{"formula": "O-Co(C5H5)*-modified a-SiO2 (4.1 OH per square nanometre), the chemisorbed product of O-H* + CoCp2 → O-Co(C5H5)* + CpH", "case": "reaction Co(C5H5)* + H2 → CoH(C5H5)* + H* (with that H on an atom that held the fragment), in-plane cell area 1.45 nm²", "xc": "rev-vdW-DF2//r²SCAN+rVV10", "remark": "not checked against measurements; one patch of a glass that a learned potential made; the precursor's own reaction is doubtful; the slab has a lower form", "energy of the adsorbed products relative to the separated reactants [eV]": -0.10}